A lithium-on-gallium substitution in WZ GaAs (substitution level 1/18) was studied in DFT (r2SCAN) (remark: doubtful), where its substitutional energy equals 1.25 eV.